L12 AuCu3 (Pm-3m) | SCAN | shear modulus (isotropic average) 55.0 GPa | E (polycrystalline average) 149 GPa | ν_iso 0.350 | elastic constant C11 210 GPa | elastic constant C12 143 GPa | elastic constant C13 143 GPa [observed: C11 190.7 GPa (single crystal), C12 138.3 GPa (fcc, single crystal, ordered); AuCu3 (fcc, Fm-3m): Young's modulus 114.74 GPa (polycrystal)]